Computed values

compound & case & theory & remark & desorption energy E_des of the volatile product [eV] \\
\hline
α-cristobalite SiO2(101) with a surface NH2 density of 4.9 nm⁻² & etch step (*O)3SiF + HF(g) + HF(g) → (*O)2SiF2 + *OH + HF(g) (HF breaking the Si-O back bond, with a second HF as the proton's relay), 1.63 nm² cell & r2SCAN+rVV10 & not checked against measurements; a better way to the gas may need less; the surface is metastable, as it has a lower form & 0.61 \\